[hybrid DFT (HSE06)] monoclinic InGaZnO₄ (P2/m, no. 10), lithium at the zinc position, Ga and Zn ordered in rows, charge +1, spin 1, about C1 symmetry, nucleus: Ga with 5 O at 1.85 to 2.10 Å, 1.98 Å from the atom with the most spin, mean of 2 alike (remark: the isotropic part lacks core polarization): ⁶⁹Ga A-tensor eigenvalue of least magnitude = -31.2 MHz, ⁶⁹Ga A-tensor eigenvalue of intermediate magnitude = -32.2 MHz, ⁶⁹Ga A-tensor eigenvalue of largest magnitude = -33.2 MHz